Calculated properties

1. bare Mo(110), MoCl5 adsorbed on a full inhibitor layer of CF3COOH (bound by CF3COOH → C2OF3* + O* + ½ H2; 3.9 per nm²), 1.54 nm² cell: r2SCAN+rVV10 smallest separation between an Cl atom of the molecule and an O atom of an inhibitor 3.07 Å, vertical distance of the precursor's Mo above the undisturbed layer's highest heavy atom 1.3 Å, net Bader charge of the adsorbed molecule 0.01 e